When the (11-20) surface of copper gallium telluride (CuGaTe2) (P3m1) (4.2 Å film) is calculated with r²SCAN, the surface formation energy is 0.23 J/m2.
When the (001) intermetallic AuAg4 surface (I4/mmm) (10.3 Å film) is calculated with r2SCAN+SOC (remark: doubtful: it includes the strain energy of another functional's geometry), the surface formation energy is 1.01 J/m2.
When the (11-20) Zr2Ti2C3N surface (R-3m) (6.3 Å film) is calculated with DFT-LDA (remark: doubtful: it includes the strain energy of another functional's geometry), the surface formation energy is 3.34 J/m2.
We ran GGA-PBEsol on the (010) surface of NbPd2 (Immm) (7.8 Å film) and found that its surface formation energy is 2.63 J/m2.
When the (110) intermetallic VNi surface (P4/mmm) (8.8 Å film) is calculated with GGA-PBEsol, the surface formation energy is 2.99 J/m2.
When the (100) intermetallic Rh3Pt surface (I4/mmm) (5.7 Å film) is calculated with PET-MAD-S 1.6 (machine-learned potential), the surface formation energy is 2.51 J/m2.
We ran GGA-PBEsol on the (010) Pt3S2Se2Te2 surface (Cm) (5.8 Å film) and found that its surface formation energy is 0.91 J/m2.
When the (100) Sn5Se5S surface (C2/m) (12.2 Å film) is calculated with PET-MAD-S 1.6 (machine-learned potential), the surface formation energy is 0.42 J/m2.
When the (100) surface of CaPd2PAs (I4mm) (6.3 Å film) is calculated with GGA-PBEsol, the surface formation energy is 1.01 J/m2.
When the (001) surface of Ni8Sn2Sb (Immm) (10.9 Å film) is calculated with r2SCAN+rVV10, the surface formation energy is 2.26 J/m2.
When the (110) intermetallic Mg4Pt5Al surface (P4/mmm) (8.3 Å film) is calculated with r2SCAN+SOC (remark: doubtful: it includes the strain energy of another functional's geometry), the surface formation energy is 1.58 J/m2.
We ran SevenNet-0 (machine-learned potential) on the (100) intermetallic La2AgCu surface (Pmn21) (9.4 Å film) and found that its surface formation energy is 0.65 J/m2.
When the (11-20) In2GeSTe2 surface (P3m1) (4.1 Å film) is calculated with r²SCAN, the surface formation energy is 0.10 J/m2.
When the (001) surface of yttrium ruthenium phosphide (YRu4P2) (P42/mnm) (3.7 Å film) is calculated with r²SCAN, the surface formation energy is 2.17 J/m2.
We ran mBEEF on the (100) surface of platinum tin selenide (PtSnSe) (Pca21) (12.5 Å film) (remark: doubtful: it includes the strain energy of another functional's geometry) and found that its surface formation energy is 0.92 J/m2.
We ran HISS+SOC on the (100) intermetallic CaPt2Ga2 surface (P4/nmm) (4.1 Å film) (remark: doubtful: it includes the strain energy of another functional's geometry) and found that its surface formation energy is 1.11 J/m2.